First-principles data

With PBEsol, we obtain for the band of the bend of SeH bonded to Hf (mixed with the torsion of OH bonded to Si; one mode per cell) at the reacting site after the step O-HfCl3* + H2Se → O-HfCl2(SeH)* + HCl (earlier: HfCl4 binds at O-H and loses Cl as HCl) on α-cristobalite SiO2(101) surface with 4.9 single silanol groups per nm² (cell covering 1.6 square nanometres) (remark: not checked against measurements; the product may have lower forms; less sure, as it couples to atoms that were held; rough, from few k-points) a total in-plane IR intensity per cell (both components added) of 9.4 km/mol.
Calculations on the band of the bend of SiH bonded to three Si (4 modes per cell) at the reacting site before the step Br* + H* → HBr(g) (at two bonded surface atoms (Ge-Br and Ge-H)) on otherwise H-covered Si(110) (1.3 nm² cell) with PBEsol (remark: not checked against measurements; rough, from few k-points) yield a total in-plane IR intensity per cell (both components added) of 800 km/mol.